DFT results

According to r²SCAN+rVV10, NH2/H-terminated AlN(10-10) (NH2 on every top Al, H on every top N) with 1.1 NH2 nm⁻² exchanged for Br (in-plane supercell area: 0.93 nm2) (remark: from a provisional projection) has a mean Br-Al ICOHP for added Br bonded to 1 Al of -5.98 eV and an average Br–Al ICOBI of added Br atoms coordinated to 1 Al of 0.76.